HSE06 run on ZnFe5 [No. 65] (remark: doubtful) finished: volume = 12.7 Å³/atom